First-principles data

| Crystal | System | Theory | Remark | Energy relative to 0.5 rock-salt MgO + 0.5 rock-salt CaO [meV per formula unit] |
|---|---|---|---|---|
| MgO/CaO superlattice (rock salt, (111) orientation) | 1 and 1 cation planes in turn, stress-free | DFT (LDA) | not checked against measurements | 158.1 |